formula  system  method  remark  Rh-O bond length in the transition state (breaking bond) [Å]  magnitude of the imaginary vibrational wavenumber at the saddle point, slab kept rigid [cm-1]  total net Bader charge of the adsorbed species in the TS geometry [e]  zero-point vibrational energy correction to the forward reaction barrier [eV]
the reaction Rh(acac)3* → Rh(acac)2* + acac* on Rh(211) precovered with 5.6 NH per nm²  1.78 nm² cell, acac: acetylacetonate  rev-vdW-DF2  DFT didn't follow the whole path  2.04  80  -0.28  -0.04